Simulation summary

| formula | symmetry | case | functional | remark | computed bandgap [eV] |
|---|---|---|---|---|---|
| MgAu5Zn2 | I4/mmm | in the MgAu5Ag2 lattice | DFT-PBEsol | - | 0.00 |
| CsUAuTe3 | Cmcm | - | DFT-HSE06 | doubtful | 1.10 |
| SrMg4O5 | C2/m | - | DFT-r2SCAN | - | 4.33 |
| ZnWO4 | P2/c | - | DFT-HSE06 | - | 4.46 |